compound & space group & system & theory & DOS within ~0.4 eV of E$_{F}$ [states/eV per atom] \\
\hline
Ta$_{3}$Nb$_{5}$C$_{4}$ & P3m1 & tungsten atom occupying a tantalum lattice site (site 1 of 3), 1 in 12 & HSE06 & 0.256 \\